First-principles data

Q: What does r²SCAN give for a silicon–scandium defect pair (SiAl–ScAl) in aluminium nitride (AlN) (in the q = -1 charge state) (remark: such values missed their lab check, which had only other elements)?
A: The Al 2p binding energy shift relative to defect-free bulk in the initial-state approximation (single atom 3.9 Å from the defect centre) is -0.64 eV and the Al 2p binding energy shift relative to defect-free bulk in the initial-state approximation (single atom 4.8 Å from the defect centre) is -0.60 eV.